Computed values

Compound	Symmetry	Theory	Remark	E$_f$ [eV/atom]	experiment
Ti$_2$NbW$_3$Al$_{10}$ intermetallic	P4mm	DFT (PBE)	doubtful: it includes the strain energy of another functional's geometry	-0.20	-
F$_6$GeHg	P4/mmm	DFT (r2SCAN)	doubtful: it includes the strain energy of another functional's geometry	-1.93	-
Ge$_3$HfO$_8$	P2	SCAN	doubtful: it includes the strain energy of another functional's geometry	-2.31	-
lutetium gallium aluminum oxide (LuGaAl$_2$O$_6$)	R3	DFT (PBEsol)	-	-2.85	-
ordered In$_{0.25}$Ga$_{0.5}$Al$_{0.25}$As	Cm	DFT (PBEsol)	-	-0.29	-
As$_4$B$_7$GaN$_4$	Pmm2	rev-vdW-DF2	-	-0.07	-
fluorite-type CoSi2	Fm-3m	DFT (PBEsol)	-	-0.58	formation enthalpy -24.6 kcal/mol (298 K)
ordered In$_{0.5}$Ga$_{0.5}$Sb	P3m1	DFT (PBE)	-	-0.11	-
lead bismuth oxide (Pb$_2$Bi$_2$O$_5$)	P2$_1$/c	DFT (PBEsol)	-	-1.08	-
magnesium hafnium tin oxide (Mg$_4$HfSnO$_8$)	C2/m	DFT (PBEsol)	-	-2.74	-
MgAl intermetallic	Fd-3m	MACE-MPA-0 (machine-learned potential)	-	0.04	-
hafnium chromium nitride (HfCrN$_2$)	P3m1	DFT (PBEsol)	not the ground state	-0.94	-